Calculated properties

HSE06 ΔSCF on r²SCAN geometries run on amorphous InGaZnO4 with a low mass density of 5.53 g cm⁻³, O atom (neighbours Zn at 1.95 Å (which has 5 O), Zn at 1.97 Å (4 O), In at 2.11 Å (6 O), Zn at 2.30 Å (4 O); 2.5 Å from the defect) at interstitial H (charge -1; as H on metal; nearest metals Zn at 1.7 Å, In at 1.9 Å, Zn at 3.0 Å, Ga at 3.3 Å and Ga at 3.5 Å) (remark: not checked against measurements; a learned potential made the glass; usually not the lowest form at this charge; without the cell's charged background, about 0.2 eV higher per unit of positive charge) finished: core-level O 1s binding-energy shift (relative to its element's mean in the defect-free film) = -0.66 eV